Formula & Symmetry & System & Method & Remark & Result \\
\hline
GaMo$_2$C (11$\bar{2}$0) & R3m, #160 & slab thickness = 9.0 Å & hybrid DFT (HSE06) & doubtful: it includes the strain energy of another functional's geometry & surface energy γ 2.48 J/m² \\
WGaInO$_6$ (100) & P$\bar{4}$2$_1$m, #113 & slab thickness = 7.0 Å & DFT (r2SCAN) & doubtful: the cells may differ in a second way, such as a distortion that only some of them made, so their differences needn't come from the stated change & calculated band-gap energy 2.77 eV \\
Al$_3$PtTi$_2$ (010) & Cmmm, #65 & slab thickness = 12.0 Å & hybrid DFT (HSE06) & - & work function 4.12 eV \\
MoW3ReS9Te & Cm & - & HSE06+D3(BJ) & - & average volume per atom 17.5 Å³/atom \\
Al$_3$AgTi & R3m, #160 & neutral titanium vacancy defect (VTi), 35-atom simulation cell & DFT (r2SCAN) & - & average outward breathing displacement of the defect's nearest neighbours 0.035 Å; maximum change in position of a host atom 0.076 Å \\
RuC4O4 & Ibam & - & hybrid DFT (HSE06) & - & calculated widest gap in the density of states around E$_F$ 3.109 eV; calculated ε(lowest unoccupied) − ε(highest occupied) 3.109 eV \\
ordered Na$_{0.5}$Li$_{0.5}$Ag$_2$Cl$_3$ & Cmmm, #65 & - & DFT (PBEsol) & - & mass per unit volume 4.665 g/cm3; average nearest-neighbor distance ⟨d$_{NN}$⟩ 2.669 Å; cell parameter a 5.430 Å; lattice parameter b 16.29 Å; unit-cell parameter c 5.426 Å; average distance d$_{avg}$ from Na to the 6 nearest atoms 2.741 Å \\
Rh$_3$S$_8$ & R$\bar{3}$, #148 & selenium atom occupying a sulfur lattice site (SeS) (4-fold site), 1 of 24 replaced & DFT (r2SCAN) & - & cell parameter a 8.121 Å; unit-cell parameter c 9.768 Å; average bond length at the dopant site (4 nearest neighbors) 2.407 Å; volume change per atom 1.101 % \\
AgPt$_2$Mg$_6$ (10$\bar{1}$0) & P$\bar{3}$m1, #164 & slab thickness = 15.9 Å & hybrid DFT (HSE06) & - & calculated band-gap energy 0.00 eV \\
Ga$_3$NiMg$_2$ & - & (010) thin film, ≈8-Å-thick layer with the outermost Mg substituted by Cd, indices in the ordered crystal's lattice basis & DFT (r2SCAN) & doubtful & electronic DOS in a window of about ±0.2 eV centered on the Fermi energy 0.376 states/eV per atom \\
Al$_3$Pd$_2$RhHf$_3$ & - & (10$\bar{1}$0) thin film, approximately 12 Å thick, indexed in the unit cell of the ordered structure & HISS & - & calculated band-gap energy 0.00 eV \\
Nb2RhS6 & C2/m & sheet, 1 layer & rVV10 & - & enthalpy of formation -0.85 eV/atom \\
Ti$_3$Hf$_2$CN$_4$ & I4mm, #107 & zirconium atom occupying a hafnium lattice site (ZrHf) (next to 1 C and 5 N), 10% Zr-doped & DFT (PBEsol) & - & electronic DOS in a window of about ±0.4 eV centered on the Fermi energy 0.355 states/eV per atom \\
rhombohedral NdOF & R-3m & (11-20) surface, 5.9 Å film & DFT (PBEsol) & doubtful: the run may have ended in a false, metastable or unconverged electronic or spin state & E$_{vac}$ − E$_{VBM}$ 2.88 eV \\
GaZnRu$_2$Sc$_4$ & R$\bar{3}$m, #166 & - & DFT (r2SCAN) & - & calculated band-gap energy 0.00 eV \\
Ga$_4$Nb$_2$Ti (101) & I4/mmm, #139 & slab thickness = 4.2 Å & r²SCAN+SOC & - & work function 4.52 eV \\
alpha-Ti$_2$O$_3$ & - & - & r²SCAN+rVV10 & doubtful: the average over energy may be far from the value at the Fermi level itself, and can even change the other way & electronic DOS in a window of about ±0.4 eV centered on the Fermi energy 0.529 states/eV per atom \\
Ru$_2$TaMg & Fm$\bar{3}$m, #225 & - & hybrid DFT (HSE06) & - & electronic DOS in a window of about ±0.4 eV centered on the Fermi energy 0.535 states/eV per atom \\
GaSb (001) & P4$_2$/mnm, #136 & slab thickness = 8.7 Å & SevenNet-0 (machine-learned potential) & - & surface energy γ 0.33 J/m² \\
SnIn$_5$ & R32, #155 & - & DFT (r2SCAN) & doubtful: it relaxed to a cell whose proportions differ from the given one's by over 8% & electronic DOS in a window of about ±0.2 eV centered on the Fermi energy 0.463 states/eV per atom \\
Pt$_4$BaSi$_4$ & I4/m, #87 & - & OFR2 & doubtful: it includes the strain energy of another functional's geometry & enthalpy of formation -0.83 eV/atom \\
AlScO$_3$ & - & (010) thin film, ≈8-Å-thick layer with the outermost Sc substituted by Y, indices in the ordered crystal's lattice basis & hybrid DFT (HSE06) & - & calculated band-gap energy 4.47 eV \\
AlAu$_8$ (101) & I4/mmm, #139 & slab thickness = 14.4 Å & DFT (PBEsol) & - & work function 5.05 eV \\
Ti$_5$CN$_4$ (110) & I4/mmm, #139 & slab thickness = 8.4 Å & hybrid DFT (HSE06) & - & work function 2.82 eV \\
CuAgN2C2O2 & P-1 & - & rev-vdW-DF2 & - & photon energy at which the absorption coefficient reaches 10 μm⁻¹ 2.647 eV; R(589 nm) 21.13 %; refractive index at 589 nm 2.700; extinction coefficient at 589 nm 0.054; refractive index at 193 nm 1.282; extinction coefficient at 193 nm 1.067 \\
Zn3S2Se & Cmc21 & (110) surface, 3.8 Å film & HSE12s & - & calculated direct band gap 4.190 eV \\
HfSeTe & P2$_1$/m, #11 & - & HSEsol & - & calculated band-gap energy 0.23 eV \\
ordered Hg$_{0.4}$Zn$_{0.6}$Se (100) & Imm2, #44 & slab thickness = 8.2 Å & DFT-LDA & - & calculated direct band gap 1.081 eV \\
Mo$_2$PbCa$_3$O$_{10}$ & Pmm2, #25 & - & r²SCAN+rVV10 & - & mass per unit volume 4.234 g/cm3; average nearest-neighbor distance ⟨d$_{NN}$⟩ 1.956 Å; cell parameter a 5.719 Å; lattice parameter b 5.856 Å; average distance d$_{avg}$ from Pb to the 4 nearest atoms 2.385 Å; average distance d$_{avg}$ from Ca to the 4 nearest atoms 2.293 Å \\
eta-Ti3N2 & R-3m & - & DFT (PBEsol) & - & electronic DOS in a window of about ±0.2 eV centered on the Fermi energy 0.529 states/eV per atom; polycrystalline shear modulus in the Voigt-Reuss-Hill approximation 98.76 GPa; Hill Young's modulus E$_H$ 256.9 GPa; single-crystal elastic constant C11 414.9 GPa; single-crystal elastic constant C12 86.66 GPa; single-crystal elastic constant C13 127.4 GPa \\
ordered Hf$_{0.5}$Ti$_{0.5}$Te$_{1.25}$S$_{0.25}$Se$_{0.5}$ & P1, #1 & - & rev-vdW-DF2 & - & mass per unit volume 6.686 g/cm3; average nearest-neighbor distance ⟨d$_{NN}$⟩ 2.639 Å; cell parameter a 7.432 Å; lattice parameter b 7.451 Å; unit-cell parameter c 7.493 Å; average distance d$_{avg}$ from S to the 3 nearest atoms 2.474 Å \\
VAg$_3$Te$_4$ & P$\bar{4}$3m, #215 & arsenic atom occupying a tellurium lattice site (As$_\text{Te}$), 1 of 16 replaced & DFT (r2SCAN) & - & cell parameter a 6.384 Å; average bond length at the dopant site (4 nearest neighbors) 2.489 Å; volume change per atom -1.156 % \\